ordered Zr$_{0.5}$Ti$_{0.5}$H$_{2}$ in C2/m, #12, -3% (001) biaxial strain / PBEsol / density of states at the Fermi level 0.282 states/eV per atom / energy relative to the unstrained cell 6.769 meV/atom / mean in-plane stress, positive in tension -4.445 GPa
titanium mononitride / LDA / density of states at the Fermi level 0.391 states/eV per atom / mean Fermi velocity 7.571 10⁵ m/s